| crystal | case | method | remark | on-site force constant of Ag (softest direction) [eV/Å²] | on-site force constant of Ag (intermediate direction) [eV/Å²] | on-site force constant of Ag (stiffest direction) [eV/Å²] |
|---|---|---|---|---|---|---|
| zinc blende Ge0.5Si0.5 | point defect Ag_Ge, ordered host, defect in charge state -1 | r2SCAN | rough, as its electronic state depends on the k-points; sensitive to a small gap between the defect's levels | 6.2 | 10.2 | 10.4 |